Simulation summary

* Ca₅MgGa₂ (Fmmm), cadmium at the calcium position (CdCa) (14-fold site), substituted fraction x = 1/20: PET-OMat-S (machine-learned potential) substitution energy 0.05 eV
* TiTaAl (P6₃/mmc): EAM (force field) lowest optical phonon at the zone centre (negative if imaginary) -56.10 cm⁻¹
* Sc₃MnS₆ (R3), lead at the scandium position (PbSc) (site 1 of 3), substituted fraction x = 1/9: SevenNet-0 (machine-learned potential) substitution energy 4.23 eV
* MgLa2Y (P4mm), neutral La-on-Mg antisite, 32-atom cell: r²SCAN+SOC density of states within about 0.4 eV of the Fermi level 1.273 states/eV per atom
* NaAuS2O8 (P21/c), neutral S-on-Au antisite, 48-atom cell: r2SCAN meta-GGA net spin moment of the cell 1 μB, largest spin moment on one atom 0.248 μB
* Hf3BSe3 (P21/m): DFT (PBEsol) lowest optical phonon at the zone centre (negative if imaginary) 57.31 cm⁻¹
* clinopyroxene MgGeO₃ (C2/c), scandium at the magnesium position (ScMg) (site 2 of 2), substituted fraction x = 1/8: optB88-vdW (remark: doubtful: it includes the strain energy of another functional's geometry) substitution energy -0.99 eV
* Heusler Co₂MnGa, bismuth at the cobalt position (BiCo), substituted fraction x = 1/16: PBEsol+DMFT largest lasting moment of a d shell in the paramagnet 3.414 μB, largest instantaneous moment of a d shell 3.600 μB
* Pd₂InGa (P6₃/mmc): r2SCAN meta-GGA density of states within about 0.4 eV of the Fermi level 0.288 states/eV per atom
* BaCuZn₂(112̄0) slab (R3̄m), 4.3 Å thick film: r²SCAN+SOC (remark: doubtful: it includes the strain energy of another functional's geometry) surface energy 0.78 J/m²
* LaNi₉In₂ (P4/mbm): SevenNet-0 (machine-learned potential) volume 14.0 Å³ per atom
* Sc₂Ni₆Si (C2/m): r2SCAN meta-GGA shortest distance between two atoms 2.233 Å
* Rh2CuAl8 (C2/m): HISS density of states within about 0.4 eV of the Fermi level 0.234 states/eV per atom
* Ba2CuO4 (I4/mmm), (001) surface, 6.4 Å film: HSE06 hybrid DFT theoretical band gap 0.00 eV
* ZrMoZn₄ (F4̄3m), neutral zirconium-on-zinc antisite defect (ZrZn), 24 atoms per supercell, pure elements as reference: DFT (PBEsol) formation energy 1.33 eV
* SrNiSi₃(100) slab (I4mm), 12.4 Å thick film: r2SCAN meta-GGA surface energy 0.94 J/m²